{"compound": "InGaAs2", "space_group": "Cm", "system": "Cm order with 44% unlike pairs", "method": "r2SCAN meta-GGA", "V/N [Å^3/atom]": 25.6}
{"compound": "Mg2SnSiN4", "space_group": "I-4", "system": "-0.75% uniaxial strain along [100]", "method": "DFT (PBE)", "V/N [Å^3/atom]": 12.6}
{"compound": "Ni2Cu3", "space_group": "C2/m", "system": "-3% uniaxial strain along [100]", "method": "MACE-MPA-0 (machine-learned potential)", "V/N [Å^3/atom]": 11.3}
{"compound": "Nb3AsP2", "space_group": "Cm", "system": "Cm order with 50% unlike pairs", "method": "DFT (PBE)", "V/N [Å^3/atom]": 16.7}
{"compound": "CoAg", "space_group": "P-6m2", "system": "-3% uniaxial strain along [11-20]", "method": "DFT (PBE)", "V/N [Å^3/atom]": 14.4}
{"compound": "NaCuHg", "space_group": "P-6m2", "method": "RPBE", "remark": "doubtful: it relaxed to a cell whose proportions differ from the given one's by over 8%", "V/N [Å^3/atom]": 20.7}
{"compound": "HfZrO4", "space_group": "I41/a", "method": "PET-OMat-S (machine-learned potential)", "V/N [Å^3/atom]": 11.4}
{"compound": "YLuSe2F2", "space_group": "R-3m", "system": "+0.8% biaxial strain in the (0001) plane", "method": "DFT (PBE)", "V/N [Å^3/atom]": 21.2}
{"compound": "MgZnO2", "space_group": "Pmn21", "system": "+1% uniaxial strain along [010]", "method": "PBE+D3(BJ)", "V/N [Å^3/atom]": 12.5}
{"compound": "Cd2CrGe2", "space_group": "Imm2", "method": "DFT (PBEsol)", "remark": "doubtful", "V/N [Å^3/atom]": 20.6}
{"compound": "Na3LiI4", "space_group": "P-43m", "method": "r2SCAN meta-GGA", "V/N [Å^3/atom]": 41.1}
{"compound": "CoPt2NiSi4", "space_group": "Pm", "system": "-2% biaxial strain in the (010) plane", "method": "MACE-MPA-0 (machine-learned potential)", "V/N [Å^3/atom]": 13.4}